{"compound": "Ir", "space_group": "Fm-3m", "system": "adsorbed atomic Cl on the (111) surface, unreconstructed, with the B step (close-packed, with a triangular microfacet), on the vicinal (332) surface with terraces 12.5 Å wide, one Cl per 8.1 Å of step, with Cl at the step, bonded to 2 Ir of the step's edge", "method": "DFT-PBEsol", "height relative to the unrelaxed step edge [Å]": 1.54, "lateral offset from the unrelaxed step edge toward the lower terrace [Å]": 0.89, "shortest Cl-Ir interatomic distance [Å]": 2.34}
{"compound": "copper", "space_group": "Fm3̄m, No. 225", "system": "solute Sb on the (111) surface, stepped (557) surface, no reconstruction, 12.4 Å wide terraces, close-packed A steps decorated with one Sb adatom every 7.6 Å", "method": "DFT-PBEsol", "height relative to the unrelaxed step edge [Å]": 0.10, "lateral offset from the unrelaxed step edge toward the lower terrace [Å]": 2.18, "shortest Sb-Cu interatomic distance [Å]": 2.60}
{"compound": "ruthenium metal", "space_group": "P6₃/mmc, No. 194", "system": "solute Mn on the (0001) surface, substitutional Mn on a top-layer Ru site at the bottom of the B-type step (close-packed, triangular microfacet), one every 8.1 Å along the step, unreconstructed stepped (011̄9) surface with alternating A/B steps and terraces averaging 10.5 Å wide", "method": "DFT-PBEsol", "height relative to the unrelaxed step edge [Å]": -2.13, "lateral offset from the unrelaxed step edge toward the lower terrace [Å]": 0.78, "shortest Mn-Ru interatomic distance [Å]": 2.51}
{"compound": "nickel monoaluminide", "space_group": "Pm3̄m, No. 221", "system": "adsorbed atomic C on the (110) surface, unreconstructed, with the step along [1-11], on the vicinal (5 4 -1) surface with terraces 10.5 Å wide, one C per 9.9 Å of step, with C at the step, bonded to 1 Ni of the step's edge, 1 Ni of the step's foot, 1 Al of the step's edge and 1 Al of the step's foot", "method": "DFT-PBEsol", "height relative to the unrelaxed step edge [Å]": -0.62, "lateral offset from the unrelaxed step edge toward the lower terrace [Å]": 0.92, "shortest C-Ni interatomic distance [Å]": 1.78}